With r²SCAN + SOC, we obtain for free holes in AgZnF$_{3}$ in Pm-3m a Seebeck coefficient at 300 K (doping 1e+18 per cm³) of 728 μV/K, a Seebeck coefficient at 300 K (doping 1e+19 per cm³) of 530 μV/K, a Seebeck coefficient at 300 K (doping 1e+20 per cm³) of 332 μV/K and a Seebeck coefficient at 300 K (doping 1e+21 per cm³) of 135 μV/K.

With r²SCAN + SOC, we obtain for free holes in Mg$_{4}$Se$_{3}$S in Pmn2$_{1}$ a Seebeck coefficient at 300 K (doping 1e+18 per cm³) of 574 μV/K, a Seebeck coefficient at 300 K (doping 1e+19 per cm³) of 378 μV/K, a Seebeck coefficient at 300 K (doping 1e+20 per cm³) of 202 μV/K and a Seebeck coefficient at 300 K (doping 1e+21 per cm³) of 69 μV/K.

With r²SCAN + SOC, we obtain for free holes in Ca$_{4}$Nb$_{2}$O$_{9}$ in P2$_{1}$/c (remark: The holes are so heavy that they may hop rather than move in bands, which the calculation assumes) a Seebeck coefficient at 300 K (doping 1e+18 per cm³) of 745 μV/K, a Seebeck coefficient at 300 K (doping 1e+19 per cm³) of 547 μV/K, a Seebeck coefficient at 300 K (doping 1e+20 per cm³) of 349 μV/K and a Seebeck coefficient at 300 K (doping 1e+21 per cm³) of 154 μV/K.

With HSE06 + SOC, we obtain for electron carriers in La$_{3}$AlS$_{6}$ in Cmc2$_{1}$ a Seebeck coefficient at 300 K (doping 1e+18 per cm³) of -522 μV/K, a Seebeck coefficient at 300 K (doping 1e+19 per cm³) of -326 μV/K, a Seebeck coefficient at 300 K (doping 1e+20 per cm³) of -143 μV/K and a Seebeck coefficient at 300 K (doping 1e+21 per cm³) of -39 μV/K.

Calculations on electron carriers in CsBe$_{2}$(BO$_{3}$)F$_{2}$ in R32 with r²SCAN + SOC yield a Seebeck coefficient at 300 K (doping 1e+18 per cm³) of -408 μV/K, a Seebeck coefficient at 300 K (doping 1e+19 per cm³) of -216 μV/K and a Seebeck coefficient at 300 K (doping 1e+20 per cm³) of -70 μV/K.

Calculations on electron carriers in Cu$_{2}$MgO$_{4}$ in I4$_{1}$/a with r²SCAN + SOC (remark: The undoped crystal's own electrons and holes change the coefficient by 10 μV/K or more up to 10¹⁹ per cm³ at 900 K, and the second set's often at heavier doping and lower temperature too. Those values hang on the gap, and on giving electrons and holes the same relaxation time. r2SCAN usually makes a gap too narrow) yield a Seebeck coefficient at 300 K (doping 1e+18 per cm³) of -592 μV/K, a Seebeck coefficient at 300 K (doping 1e+19 per cm³) of -394 μV/K, a Seebeck coefficient at 300 K (doping 1e+20 per cm³) of -202 μV/K and a Seebeck coefficient at 300 K (doping 1e+21 per cm³) of -58 μV/K.

With HSE06 + SOC, we obtain for holes in Sc2VO4(AsO4) in I-4m2 a Seebeck coefficient at 300 K (doping 1e+18 per cm³) of 666 μV/K, a Seebeck coefficient at 300 K (doping 1e+19 per cm³) of 468 μV/K, a Seebeck coefficient at 300 K (doping 1e+20 per cm³) of 274 μV/K and a Seebeck coefficient at 300 K (doping 1e+21 per cm³) of 109 μV/K.

Calculations on holes in Zn2SnSiN4 in I-4 with r²SCAN + SOC yield a Seebeck coefficient at 300 K (doping 1e+18 per cm³) of 678 μV/K, a Seebeck coefficient at 300 K (doping 1e+19 per cm³) of 481 μV/K, a Seebeck coefficient at 300 K (doping 1e+20 per cm³) of 293 μV/K and a Seebeck coefficient at 300 K (doping 1e+21 per cm³) of 149 μV/K.

Calculations on free holes in BaTi$_{2}$O$_{5}$ in C2 with HSE06 + SOC yield a Seebeck coefficient at 300 K (doping 1e+18 per cm³) of 660 μV/K, a Seebeck coefficient at 300 K (doping 1e+19 per cm³) of 461 μV/K, a Seebeck coefficient at 300 K (doping 1e+20 per cm³) of 263 μV/K and a Seebeck coefficient at 300 K (doping 1e+21 per cm³) of 71 μV/K.

With r²SCAN + SOC, we obtain for electrons in As2Te5 in C2/m (remark: The undoped crystal's own electrons and holes change the coefficient by 10 μV/K or more up to 10²⁰ per cm³ at 300 K, up to 10²⁰ at 600 K and up to 10²⁰ at 900 K, and the second set's often at heavier doping and lower temperature too. Those values, of which some even have their sign reversed, hang on the overlap, and on giving electrons and holes the same relaxation time. r2SCAN can close a real gap. HSE06 gives these bands no gap) a Seebeck coefficient at 300 K (doping 1e+18 per cm³) of 13 μV/K, a Seebeck coefficient at 300 K (doping 1e+19 per cm³) of 4 μV/K, a Seebeck coefficient at 300 K (doping 1e+20 per cm³) of -66 μV/K and a Seebeck coefficient at 300 K (doping 1e+21 per cm³) of -29 μV/K.

Calculations on free holes in BaZrO$_{3}$ in Imma with HSE06 + SOC yield a Seebeck coefficient at 300 K (doping 1e+18 per cm³) of 740 μV/K, a Seebeck coefficient at 300 K (doping 1e+19 per cm³) of 542 μV/K, a Seebeck coefficient at 300 K (doping 1e+20 per cm³) of 346 μV/K and a Seebeck coefficient at 300 K (doping 1e+21 per cm³) of 158 μV/K.

With r²SCAN + SOC, we obtain for free holes in CsNbN$_{2}$ in Fd-3m a Seebeck coefficient at 300 K (doping 1e+18 per cm³) of 648 μV/K, a Seebeck coefficient at 300 K (doping 1e+19 per cm³) of 450 μV/K, a Seebeck coefficient at 300 K (doping 1e+20 per cm³) of 252 μV/K and a Seebeck coefficient at 300 K (doping 1e+21 per cm³) of 67 μV/K.

With HSE06 + SOC, we obtain for electron carriers in SrTiO$_{3}$ in R-3c a Seebeck coefficient at 300 K (doping 1e+18 per cm³) of -596 μV/K, a Seebeck coefficient at 300 K (doping 1e+19 per cm³) of -399 μV/K, a Seebeck coefficient at 300 K (doping 1e+20 per cm³) of -212 μV/K and a Seebeck coefficient at 300 K (doping 1e+21 per cm³) of -76 μV/K.

Calculations on free holes in C10H10LiNO3 in C2, #5 with r²SCAN + SOC (remark: The holes are so heavy that they may hop rather than move in bands, which the calculation assumes) yield a Seebeck coefficient at 300 K (doping 1e+18 per cm³) of 658 μV/K, a Seebeck coefficient at 300 K (doping 1e+19 per cm³) of 460 μV/K, a Seebeck coefficient at 300 K (doping 1e+20 per cm³) of 264 μV/K and a Seebeck coefficient at 300 K (doping 1e+21 per cm³) of 82 μV/K.

With r²SCAN + SOC, we obtain for holes in Zn2GeS4 in I-42m a Seebeck coefficient at 300 K (doping 1e+18 per cm³) of 672 μV/K, a Seebeck coefficient at 300 K (doping 1e+19 per cm³) of 475 μV/K, a Seebeck coefficient at 300 K (doping 1e+20 per cm³) of 285 μV/K and a Seebeck coefficient at 300 K (doping 1e+21 per cm³) of 125 μV/K.

Calculations on electron carriers in Bi$_{2}$Ge$_{2}$Te$_{5}$ in R3m with HSE06 + SOC yield a Seebeck coefficient at 300 K (doping 1e+18 per cm³) of 49 μV/K, a Seebeck coefficient at 300 K (doping 1e+19 per cm³) of 34 μV/K, a Seebeck coefficient at 300 K (doping 1e+20 per cm³) of -83 μV/K and a Seebeck coefficient at 300 K (doping 1e+21 per cm³) of -45 μV/K.

With r²SCAN + SOC, we obtain for electrons in MgGe2O5 in C2/c a Seebeck coefficient at 300 K (doping 1e+18 per cm³) of -349 μV/K, a Seebeck coefficient at 300 K (doping 1e+19 per cm³) of -164 μV/K and a Seebeck coefficient at 300 K (doping 1e+20 per cm³) of -46 μV/K.

With r²SCAN + SOC, we obtain for electron carriers in NaCu$_{2}$NbS$_{4}$ in Ama2 a Seebeck coefficient at 300 K (doping 1e+18 per cm³) of -628 μV/K, a Seebeck coefficient at 300 K (doping 1e+19 per cm³) of -430 μV/K, a Seebeck coefficient at 300 K (doping 1e+20 per cm³) of -237 μV/K and a Seebeck coefficient at 300 K (doping 1e+21 per cm³) of -94 μV/K.

With HSE06 + SOC, we obtain for free holes in 2H delafossite CuInO$_{2}$ a Seebeck coefficient at 300 K (doping 1e+18 per cm³) of 763 μV/K, a Seebeck coefficient at 300 K (doping 1e+19 per cm³) of 565 μV/K, a Seebeck coefficient at 300 K (doping 1e+20 per cm³) of 366 μV/K and a Seebeck coefficient at 300 K (doping 1e+21 per cm³) of 169 μV/K.

With r²SCAN + SOC, we obtain for electron carriers in SrGaF$_{5}$ in C2/c a Seebeck coefficient at 300 K (doping 1e+18 per cm³) of -423 μV/K, a Seebeck coefficient at 300 K (doping 1e+19 per cm³) of -231 μV/K and a Seebeck coefficient at 300 K (doping 1e+20 per cm³) of -78 μV/K.

With HSE06 + SOC, we obtain for electron carriers in MgSiAsP in I2$_{1}$2$_{1}$2$_{1}$ a Seebeck coefficient at 300 K (doping 1e+18 per cm³) of -355 μV/K, a Seebeck coefficient at 300 K (doping 1e+19 per cm³) of -171 μV/K and a Seebeck coefficient at 300 K (doping 1e+20 per cm³) of -64 μV/K.

With HSE06 + SOC, we obtain for free holes in YAgO$_{2}$ in P6$_{3}$/mmc a Seebeck coefficient at 300 K (doping 1e+18 per cm³) of 800 μV/K, a Seebeck coefficient at 300 K (doping 1e+19 per cm³) of 602 μV/K, a Seebeck coefficient at 300 K (doping 1e+20 per cm³) of 403 μV/K and a Seebeck coefficient at 300 K (doping 1e+21 per cm³) of 203 μV/K.

Calculations on electron carriers in La$_{3}$AuO$_{6}$ in P2/m with HSE06 + SOC yield a Seebeck coefficient at 300 K (doping 1e+18 per cm³) of -548 μV/K, a Seebeck coefficient at 300 K (doping 1e+19 per cm³) of -351 μV/K, a Seebeck coefficient at 300 K (doping 1e+20 per cm³) of -168 μV/K and a Seebeck coefficient at 300 K (doping 1e+21 per cm³) of -48 μV/K.

With HSE06 + SOC, we obtain for electron carriers in Zn(NO$_{3}$)$_{2}$ in R-3 (remark: The electrons are so heavy that they may hop rather than move in bands, which the calculation assumes) a Seebeck coefficient at 300 K (doping 1e+18 per cm³) of -738 μV/K, a Seebeck coefficient at 300 K (doping 1e+19 per cm³) of -540 μV/K, a Seebeck coefficient at 300 K (doping 1e+20 per cm³) of -345 μV/K and a Seebeck coefficient at 300 K (doping 1e+21 per cm³) of -169 μV/K.